PBEsol + Kubo-Greenwood gives randomly placed Ir atoms on Ni sites in NiSi (Pnma) (3.1 per 100 lattice sites, or 6% of the Ni sites, atoms at rest, averaged over directions) (remark: over 15% unsure, as the sampled cells differ) a residual resistivity of 16.4 μΩ cm and a residual resistivity per defect concentration of 5.2 μΩ cm per % of sites.

r2SCAN with a full core hole gives the O atom (of those within 4 Å) whose 1s level changes most at an O vacancy (charge +2) in amorphous InGaZnO4 (remark: such values missed their lab check; a learned potential made the glass; some sites include a lasting rearrangement of the glass) an onset of the O K-edge absorption (where the cross-section reaches 0.25 Mb, with 1 eV broadening, calibrated to ZnO's measured peak, mean over 71 sites) of 531.89 eV, an onset of the O K-edge absorption (where the cross-section reaches 0.25 Mb, with 1 eV broadening, calibrated to ZnO's measured peak, lowest of 71 sites) of 530.88 eV, an onset of the O K-edge absorption (where the cross-section reaches 0.25 Mb, with 1 eV broadening, calibrated to ZnO's measured peak, highest of 71 sites) of 532.91 eV, a scatter (1σ) of the onset of the O K-edge absorption (over 71 sites) of 0.45 eV and an onset of the O K-edge absorption (where the cross-section reaches 0.25 Mb, with 1 eV broadening, calibrated to ZnO's measured peak, mean over the 5 sites where it's bonded to 2 In and 1 Ga) of 531.38 eV.

hybrid DFT (HSE06) predicts that a vacancy of Si next to interstitial F in 4H-SiC (P63mc) (in its lowest form at each charge) (remark: the spin is unsure; its two charges lie on unlike sites or axes; not checked against measurements) has a transition level above the valence band top at a hydrostatic volume change of -1.5% (-1/-2) of 2.614 eV, a transition level above the valence band top at a hydrostatic volume change of +1.5% (-1/-2) of 2.537 eV, a transition level above the valence band top at -2% biaxial strain in the (001) plane (-1/-2) of 2.472 eV, a transition level above the valence band top at +2% biaxial strain in the (001) plane (-1/-2) of 2.439 eV, a transition level above the valence band top at -1% strain under uniaxial stress along [100] in the most favourable orientation (-1/-2) of 2.530 eV and a transition level above the valence band top at +1% strain under uniaxial stress along [100] in the most favourable orientation (-1/-2) of 2.537 eV.

r2SCAN + T-matrix and Boltzmann transport predicts that iridium substituting for aluminum (Ir(Al)) in wurtzite AlN (charge -1, 3 unpaired electrons, no free-carrier scattering, 1e20 defects/cm³, averaged over directions) (remark: this method missed its lab check on dopants that give free carriers; the defect's scattering is probably a little low; leaves out scattering by the defect's spin or reorientation) has a lattice thermal conductivity at 300 K (with only the defect's force-constant change) of 162 W/(m K).

hybrid DFT (HSE06) predicts that a hydrogen interstitial (H(i)) in h-BN (net spin 1 μB at charge 0 and 0 μB at charge -1) (remark: one charge is never the lowest (negative U)) has a transition level above valence band (0/-1) of 2.48 eV and a transition level below conduction band (0/-1) of 3.07 eV.

r2SCAN+rVV10 gives single Cd atom on S-deficient freestanding monolayer 1T-SnS2, one S atom removed from the top surface (where it lands from above, in a periodic sheet of 47 atoms) a highest filled level relative to the vacuum (on the atom's side) of -5.39 eV and a lowest empty level relative to the vacuum (on the atom's side) of -4.88 eV.

PBEsol on r2SCAN+rVV10 geometries gives a metal-ferroelectric-metal stack of (111)-oriented Pca2_1 Hf0.5Zr0.5O2 and Pt(111) electrodes at zero bias (6 cation planes thick, ordered alloy, fcc Pt strained to fit the film, abrupt single-domain model, polarization counted from cubic fluorite, with W in place of all the outermost cations and 1 O added for each outermost cation at its top interface, at the bottom electrode) (remark: the same calculation in r2SCAN+rVV10 missed its lab check; an electrode reconstructed; sensitive to spin; includes any change in the interface's bonding) a change in the electron barrier on polarization switching (pointing away from the electrode minus toward it) of -0.03 eV.

DD-r2SCAN predicts that a silicon–boron defect pair (Si(i)–B(Si)) in Si-I (net spin 0 μB at charge +1 and 1 μB at charge 0) (remark: one charge is never the lowest (negative U)) has a transition level above valence band (+1/0) of 0.89 eV and a transition level below conduction band (+1/0) of 0.25 eV.